Computed values

HSE predicts that a (110)-oriented surface of ZnCo2Ge (P4/mmm) (8.0 Å thick layer) has an average DOS within approximately ±0.2 eV of the Fermi level of 0.408 states/eV per atom. vdW-DF3-opt1 predicts that Si substituting for Ga in Sc3Ga (Pm-3m) (25% Si) has an average DOS within approximately ±0.4 eV of the Fermi level of 1.337 states/eV per atom. HSE gives a (010)-oriented surface of Ga2Zn2Ag7 (Imm2) (11.7 Å thick layer) (remark: doubtful) an E_vac − EF of 4.16 eV. SevenNet-0 (machine-learned potential) gives Cu substituting for Au in Nb3Au2 (I4/mmm) (1 in 10) a ΔE_sub of 0.33 eV. r2SCAN+rVV10 predicts that a (11-20)-oriented surface of Al3Ni2CoRu2 (R3m) (4.1 Å thick layer) has an average DOS within approximately ±0.2 eV of the Fermi level of 0.563 states/eV per atom, a spin polarization near the Fermi level of -22.24 % and a largest on-site spin moment of 2.140 μB. HSE03+SOC predicts that the (10-10) surface of BaAg2Al (P63/mmc) (4.0 Å film) has an average DOS within approximately ±0.2 eV of the Fermi level of 0.728 states/eV per atom. GGA-PBEsol predicts that ordered In0.8Ga0.2As (I-4m2) has a volume of 27.0 Å3/atom. GGA-PBEsol predicts that ordered CoIn0.2Al0.8 (P4/mmm) has a volume of 11.9 Å3/atom. HSE12s predicts that a neutral Si self-interstitial in Zn2Si3O8 (C2/m) (26-site supercell) has a computed largest Eg near the Fermi energy of 2.242 eV and a computed gap between the highest occupied and lowest unoccupied levels of 1.566 eV. r²SCAN predicts that Cd at the Al position in aluminium vanadate (F-43m) (1 out of 8) has a total spin magnetic moment of the cell of 1 μB and a largest on-site spin moment of 0.093 μB. GGA-PBEsol predicts that Pb at the Cu position in HgCu2SiS2Te2 (C2) (1 out of 8) has a computed gap between the highest occupied and lowest unoccupied levels of 0.000 eV. PBEsol+DMFT predicts that a (001) film of CoNi2Al2 (about 7 Å thick (on the ordered crystal's own axes)) has a largest paramagnetic-state d-shell local moment at long times of 0.182 μB, a largest instantaneous d-shell magnetic moment of 1.320 μB and a mass enhancement m*/m of 1.567. optB88-vdW gives Ta2PtTe5Se (Cm) (remark: doubtful: it includes the strain energy of another functional's geometry) an energy of mixing ΔE_mix (reference states: PtTa2Se6 and PtTa2Te6, both in space group C2/m) of 1.627 meV/atom. HSE predicts that Sr at the Y position in Au2RhY (P4/mmm) (1 out of 8) (remark: doubtful) has a ΔE_sub of 1.63 eV. HSE gives the (100) surface of SrPdAuSn2 (P4/nmm) (4.7 Å film) an E_vac − EF of 3.59 eV. r²SCAN predicts that Au substituting for Pd in PdNi3GeSi3 (R3) (1 in 4) has a lattice parameter a of 6.468 Å, a cell length c of 8.292 Å, an average distance from the dopant site to its 13 nearest neighbors of 2.729 Å and a volume change per atom of 1.438 %.